{"compound": "Cs2MgH4", "space_group": "I4/mmm", "system": "(100) biaxial strain, ε = +2.4%", "method": "PBEsol+D3", "strain energy [meV per atom]": 2.689, "direction-averaged in-plane stress σ_ip (positive for tension) [GPa]": 0.929}
{"compound": "NiAs-type SnCu", "system": "(10-10) biaxial strain, ε = -1.2%", "method": "HSE03", "strain energy [meV per atom]": 2.415, "direction-averaged in-plane stress σ_ip (positive for tension) [GPa]": -1.673}
{"compound": "NiAs-type BaO", "space_group": "P63/mmc", "system": "-2.4% uniaxial strain along [1-100]", "method": "SG4", "strain energy [meV per atom]": 2.774, "uniaxial stress (tension positive) [GPa]": -1.705}
{"compound": "Ca3AlO", "space_group": "Pm-3m", "system": "uniaxial [110] strain of +0.5%", "method": "GGA-PBEsol", "remark": "doubtful: the k-mesh, or the interpolation on it, may be too coarse", "strain energy [meV per atom]": 0.154, "uniaxial stress (tension positive) [GPa]": 0.455}
{"compound": "BN", "space_group": "Fmm2", "system": "under +2.25% shear between [001] and [100]", "method": "rVV10", "strain energy [meV per atom]": 4.870, "τ [GPa]": 7.579}
{"compound": "LaBiO2Se", "space_group": "P21/m", "system": "uniaxial [001] strain of -1.5%", "method": "r²SCAN", "strain energy [meV per atom]": 1.685, "uniaxial stress (tension positive) [GPa]": -1.697}
{"compound": "Cs2RbTlCl4", "space_group": "I4/mmm", "system": "uniaxial [001] strain of -1%", "method": "PBEsol+D3(BJ)", "strain energy [meV per atom]": 0.616, "uniaxial stress (tension positive) [GPa]": -0.554}
{"compound": "LiScSn2O6", "space_group": "R3", "system": "+2.4% uniaxial strain along [0001]", "method": "N12", "strain energy [meV per atom]": 3.484, "uniaxial stress (tension positive) [GPa]": 4.463}
{"compound": "AlB2N3", "space_group": "P-4m2", "system": "(001) biaxial strain, ε = +1%", "method": "PET-OMAD-S (machine-learned potential)", "strain energy [meV per atom]": 2.643, "direction-averaged in-plane stress σ_ip (positive for tension) [GPa]": 5.772}
{"compound": "YClBr2", "space_group": "C2/m", "system": "(001) biaxial strain, ε = +2.25%", "method": "LDA", "strain energy [meV per atom]": 3.442, "direction-averaged in-plane stress σ_ip (positive for tension) [GPa]": 0.760}
{"compound": "SnPb3F4Br4", "space_group": "Cm", "system": "+1.6% uniaxial strain along [010], other dimensions held", "method": "optB88-vdW", "remark": "doubtful: the cells may differ in a second way, such as a distortion that only some of them made, so their differences needn't come from the stated change", "strain energy [meV per atom]": 1.107, "uniaxial stress (tension positive) [GPa]": 0.851}
{"compound": "ordered PbS0.25Te0.75", "space_group": "C2/m", "system": "uniaxial [010] strain of +1.5%", "method": "r²SCAN", "strain energy [meV per atom]": 1.152, "uniaxial stress (tension positive) [GPa]": 0.757}